- zinc-blende gallium phosphide, substitutional Pt on the Ga site (Pt_Ga), net spin 1 μB at charge 0 and 0 μB at charge -1: HISS + one-dimensional multiphonon theory with HSE06 coupling (remark: the spin is unsure; a lower electronic state was found; from an extrapolated curve; other routes probably dominate; such values missed their lab check badly, and real capture can be far faster) hole capture cross section by direct multiphonon emission at room temperature for the defect in charge state -1 1.4e-21 cm²
- monoclinic HfO2 (P21/c), Al on Hf's site next to Al on Hf's site, net spin 1 μB at charge -1 and 0 μB at charge -2, in a metastable form at charge -1: HSE06 + one-dimensional multiphonon theory (remark: one charge is never the lowest (negative U); the host also self-traps holes; from an extrapolated curve; other routes probably dominate; such values missed their lab check badly, and real capture can be far faster) hole capture cross section by direct multiphonon emission at room temperature for the defect in charge state -2 9.8e-16 cm², hole capture cross section by direct multiphonon emission at 150 K for the defect in charge state -2 2.2e-15 cm², hole capture cross section by direct multiphonon emission at 450 K for the defect in charge state -2 5.8e-16 cm², direct multiphonon hole capture coefficient at room temperature for the defect in charge state -2 6.5e-09 cm³/s, thermal activation energy of σ_p near 300 K, hole capture by the defect in charge state -2 -0.03 eV